At the HSE06 level, YGe3 in Cmcm shows a volume of 20.5 Å3/atom. According to LMBJ, PtSnSSe3 in Cm has a direction-averaged hole mass mh (harmonic mean) of 0.540 m₀. At the PET-OMAD-S+D3(BJ) (machine-learned potential) level, SnZrHfS3Se3 in Cm (remark: without LO-TO splitting) shows a highest phonon wavenumber at q = 0 (without LO–TO splitting) of 317 cm-1. According to PBEsol, TaC2 in P6/mmm has a volume of 8.9 Å3/atom. According to GFN1-xTB (tight binding), AlGa4BAs6 in P3m1 has a VRH shear modulus G of 31.20 GPa, a VRH Young's modulus of 81.16 GPa, an elastic stiffness c11 of 111.0 GPa, an elastic stiffness c12 of 50.03 GPa, an elastic stiffness c13 of 38.85 GPa and an elastic stiffness c33 of 133.3 GPa. At the r2SCAN level, Ag13In3 in Amm2 (-1% uniaxial strain along [100]) shows a density of states N(E) averaged over approximately EF ± 0.4 eV of 0.285 states/eV per atom, a strain energy per atom of 0.276 meV atom⁻¹ and a uniaxial stress σ (positive in tension) of -0.483 GPa. According to SCAN+rVV10, In4IrSc5 in P4/mmm (remark: doubtful: it includes the strain energy of another functional's geometry) has an E_f of -0.74 eV per atom. According to PBEsol, Pt2ZrLi in P4/mmm (remark: doubtful) has a VRH Young's modulus of 144.7 GPa, a ν_VRH of 0.346 and a polycrystalline longitudinal sound velocity of 4.221 km/s. At the r2SCAN level, Ga3ZnTi2 in Cmmm (uniaxially strained by -1.5% along [100]) shows a volume of 15.1 Å3/atom. At the LDA level, Mn2ScB6 in Immm (alternating spin-up and spin-down (110) planes) (remark: doubtful: it includes the strain energy of another functional's geometry) shows an energy difference ΔE with respect to the ferromagnetically initialised state of 6.25 meV per Mn atom. At the DD-r2SCANH level, Mo4Te5S3 in Cm (+1.5% shear strain between [001] and [010]) shows a calculated Eg of 0.99 eV. At the PBEsol level, NaIF6 in R-3m (remark: doubtful) shows a direction-averaged hole mass mh (harmonic mean) of 3.861 m₀. At the rVV10 level, Rn in Fm-3m shows a bulk modulus K of 7 GPa. According to PET-OMAD-S (machine-learned potential), Al5AgMoNb in Pmm2 (remark: without LO-TO splitting) has a highest phonon wavenumber at q = 0 (without LO–TO splitting) of 365 cm-1. At the r2SCAN level, Cu4ZnHgGe2S2Se6 in Cm (+1.5% biaxial strain in the (001) plane) shows a volume of 22.0 Å3/atom. According to PBEsol, Ga3Ag4 in I4mm (remark: doubtful) has a density of states N(E) averaged over approximately EF ± 0.2 eV of 0.384 states/eV per atom.